Computed values

- reduced-density amorphous InGaZnO₄ (ρ = 4.75 g cm⁻³), O atom (bonded to 2 In and 1 Zn; 3.27 Å from the defect) at interstitial H (charge -1; as H on metal; nearest metals In at 1.7 Å, In at 3.0 Å, Ga at 3.2 Å, In at 3.3 Å and Zn at 3.6 Å): LAK on r2SCAN geometries (remark: such values missed their lab check; a learned potential made the glass; usually not the lowest form at this charge) quadrupole coupling C_Q of ¹⁷O 5.39 MHz
- Al₅W [P6₃22, No. 182], random vacancies on the W sublattice, 6.2 defects per 100 lattice sites, i.e. 38% of the W sublattice: PBEsol shortest distance from W to the nearest W 4.80 Å, shortest distance from W to the nearest Al 2.69 Å, shortest distance from Al to the nearest Al 2.68 Å
- gas-phase dissociation InMe3(OH2) → InMe3 + H2O: CCSD(T)//ωB97X-D3(BJ) (remark: not checked against measurements) bond dissociation energy at 0 K 0.39 eV
- amorphous Ga2O3, O atom (bonded to 3 Ga; 3.23 Å from the defect) at interstitial H (charge +1; as a hydroxyl; nearest metals Ga at 2.4 Å, Ga at 2.5 Å, Ga at 2.7 Å, Ga at 3.1 Å and Ga at 3.3 Å): LAK on r2SCAN geometries (remark: such values missed their lab check; a learned potential made the glass; includes a lasting rearrangement of the glass) quadrupole coupling C_Q of ¹⁷O 5.54 MHz
- isolated Li⁰–Lu⁰ atom pair, ΔE = E_pair − ΣE_atom, lowest electronic state identified: scalar-relativistic LDA (remark: not checked against measurements) interaction energy (0.4 Å apart) 669.1 eV, interaction energy (0.45 Å apart) 479.1 eV, interaction energy (0.5 Å apart) 349.3 eV, interaction energy (0.6 Å apart) 196.2 eV, interaction energy (0.7 Å apart) 118.0 eV, interaction energy (0.8 Å apart) 74.30 eV
- C₂H₄ adsorbed on the Ni (111) facet: optB88-vdW//rev-vdW-DF2 (remark: the same calculation in rev-vdW-DF2 missed its lab check on binding energies) harmonic free energy of adsorption at 10 Pa (200 °C) 0.17 eV, harmonic free energy of adsorption at 10 Pa (300 °C) 0.41 eV, harmonic free energy of adsorption at 10 Pa (400 °C) 0.65 eV
- Lu₂Ni₂In [Cmmm, No. 65], r2SCAN-relaxed structure, c < a < b: PBEsol + Boltzmann transport with a constant relaxation time (remark: the same calculation in r2SCAN missed its lab check on Hall coefficients for a constant mean free path; a component's sign depends on the scattering that is assumed; so anisotropic that a polycrystal's value can lie far from the mean) ordinary weak-field Hall coefficient at 295 K (negative if electron-like) (field along a) -3.40 ×10⁻¹⁰ m³/C, ordinary weak-field Hall coefficient at 295 K (negative if electron-like) (field along b) -0.019 ×10⁻¹⁰ m³/C, ordinary weak-field Hall coefficient at 295 K (negative if electron-like) (field along c) -1.95 ×10⁻¹⁰ m³/C, ordinary weak-field Hall coefficient at 295 K (negative if electron-like) (averaged over directions) -1.79 ×10⁻¹⁰ m³/C
- niobium metal [Im3̄m, No. 229], surface step with line direction [11̄1] on the (110) plane, non-reconstructed (6 5 1̄) vicinal slab, 1 ML step height, 14.8 Å terrace width: RPBE on rescaled PBEsol geometries (remark: the same calculation in r2SCAN+rVV10 missed its lab check) step formation energy per period 378 meV, step formation energy per length 130.8 meV/Å
- gaseous P(iPr)Cl, name: chloro(isopropyl)phosphorus: ωB97M-V//ωB97X-D3(BJ) (remark: not checked against measurements) adiabatic electron affinity 1.27 eV
- an O vacancy near the interface of SiO2 on Si(001), 0.0 Å into the Si from interface 1, total charge 0, reaction: Si-Si + H2 → Si-H + H-Si: r2SCAN+rVV10 (remark: one path at one site in one model; the reactants have a lower arrangement; the products have a lower arrangement; not checked against measurements) reaction energy (final less initial state) -0.22 eV
- otherwise Cl-covered Si(001)-2×1, band of the bend of SiH bonded to three Si (2 modes per cell) at the reacting site after the step H2Se(g) → SeH* + H* (at the two atoms of one dimer (bare Si and bare Si)), 2.4 nm² cell: PBEsol (remark: not checked against measurements; the product may have lower forms; rough, from few k-points) infrared intensity (per cell, summed over both in-plane directions) 510 km/mol
- [FeCl₃(OH)]2− in water, tetrahedral, quintet: B3LYP-D4/C-PCM with no outer waters highest harmonic wavenumber 3798 cm-1
- gas-phase electron-impact dissociative ionization e + AsHBr₂ → AsBr₂⁺ + H + 2e: ωB97M-V//ωB97X-D3(BJ) (remark: not checked against measurements) thermochemical threshold energy at 0 K 11.14 eV
- Ti(0001) with 0.8 F/nm² on the terrace, etch step *Ti + *F → TiF(g) (the Ti is an adatom, and takes F from the terrace), 1.19 nm² slab cell: rev-vdW-DF2//r2SCAN+rVV10 (remark: not checked against measurements; a higher saddle may lie on the way; its electronic state is in doubt; r2SCAN+rVV10's magnetism here may be an artefact; the open-shell product is less sure) overall barrier (largest rise from any state to a later one, desorption included) 4.79 eV
- nickel monoaluminide [Pm3̄m, No. 221], under (110)[001] shear, all other stress components relaxed: r2SCAN distance between the Ni-Al neighbours that the load stretches most (at 17.5% shear strain) 2.743 Å
- zinc-blende SiGe [F-43m], interstitial H next to interstitial O, an ordered alloy, charge +1, C1 symmetry, local vibrational mode: the 5th highest of 5 found about its light atoms, in a phonon gap: r2SCAN (remark: further local modes may be missing) share of the mode's kinetic energy (on the defect's O) 0.34, share of the mode's kinetic energy (on a Si 1.72 Å from the defect's O) 0.25, share of the mode's kinetic energy (on a nearby Ge, the higher in share of 2 such) 0.13, share of the mode's kinetic energy (on a nearby Ge, the lower in share of 2 such) 0.08, share of the mode's kinetic energy (on the defect's H) 0.02, angle of the motion from a ⟨110⟩ direction (for the defect's O) 20 degrees